Computed values

Compound & Symmetry & Case & Theory & Remark & Result & experiment \\
\hline
rhombohedral AuNa$_3$S$_2$ & R-3c & - & hybrid DFT (HSE06) & - & calculated E$_g$ 3.51 eV & - \\
orthorhombic FeMnTlSe$_3$ & C222$_1$ & - & DFT (r2SCAN) & - & mass density 5.72 g/cm^3; cohesive energy E$_c$ 3.52 eV per atom & - \\
ThNI & P4/nmm & - & hybrid DFT (HSE06) & - & calculated E$_g$ 3.72 eV & - \\
K3NiO3 & C2/m & - & DFT (r2SCAN) & - & calculated E$_g$ 1.08 eV & - \\
Cs4Mn3F12 & I4/mmm & - & r2SCAN+U & - & heat of formation -2.94 eV per atom & - \\
monoclinic CrMnLi$_2$O$_4$ & C2/m & - & r2SCAN+U & - & volume 9.0 A^3/atom & - \\
NiAs-type MnSe & P6$_3$/mmc & - & DFT (r2SCAN) & - & heat of formation -0.93 eV per atom & MnSe (Fm-3m): formation enthalpy = -154.9 kJ/mol, or -0.8027 eV/atom \\
Mn9Fe4Si3 & P-43m & - & DFT (r2SCAN) & - & heat of formation -0.12 eV per atom & - \\
monoclinic Co$_3$Li$_2$O$_6$ & C2/m & - & r2SCAN+U & - & calculated minimum direct band gap 1.66 eV & - \\
monoclinic HfAgRbF$_6$ & Cc & - & DFT (r2SCAN) & - & volume 14.3 A^3/atom & - \\
trigonal PbSe$_2$O$_6$ & P-3 & - & r2SCAN+rVV10 & - & mass density 5.65 g/cm^3; energy relative to the most stable decomposition products 136 meV per atom; cohesive energy E$_c$ 3.68 eV per atom & PbSe2O6 (monoclinic): density = 5.461 g/cm³ (X-ray diffraction) \\
Ti2Ni3Al & P-3m1 & - & DFT-PBE & - & volume 13.2 A^3/atom & - \\
monoclinic Fe$_7$O$_9$ & C2/m & - & r2SCAN+U & - & calculated minimum direct band gap 0.89 eV & - \\
tetragonal Ni$_4$YAs$_2$ & P4$_2$/mnm & - & DFT (r2SCAN) & - & calculated E$_g$ 0.00 eV & - \\
triclinic Cl$_6$O$_4$F$_8$ & P-1 & - & hybrid DFT (HSE06) & - & calculated E$_g$ 3.05 eV & - \\
monoclinic TiZrLi$_4$O$_6$ & C2 & - & DFT (r2SCAN) & - & heat of formation -2.89 eV per atom & - \\
rhombohedral WCrTl$_3$Cl$_9$ & R3m & - & DFT (r2SCAN) & - & volume 26.7 A^3/atom & - \\
Zn4FeGaO7 & P3m1 & - & r2SCAN+U & - & mass density 5.65 g/cm^3; energy relative to the most stable decomposition products 64 meV per atom & - \\
tetragonal TlMn$_2$AsTe & P4/mmm & - & DFT (r2SCAN) & - & mass density 6.56 g/cm^3; energy relative to the most stable decomposition products 21 meV per atom; cohesive energy E$_c$ 3.16 eV per atom & - \\
tetragonal Ni$_2$BaP$_4$ & - & - & DFT-PBE & - & magnetization M 0.00 μB per atom & - \\
rhombohedral IrNaSe$_2$ & R-3m & - & r2SCAN+rVV10 & - & heat of formation -0.70 eV per atom & - \\
B1 KI & - & - & r2SCAN+rVV10 & - & mass density 3.21 g/cm^3; energy relative to the most stable decomposition products -292 meV per atom; cohesive energy E$_c$ 2.88 eV per atom & density = 3.13 g/cm³ (B1), cohesive energy = 122 kcal/mol \\
orthorhombic Mg$_3$ErLiO$_5$ & Imm2 & - & hybrid DFT (HSE06) & 4f levels left out & calculated E$_g$ 5.90 eV & - \\
tetragonal Be$_2$CaSi$_2$ & I4/mmm & spin polarisation off & DFT (r2SCAN) & - & mass density 2.52 g/cm^3; cohesive energy E$_c$ 4.06 eV per atom; N(E$_F$) 0.19 per eV per atom & - \\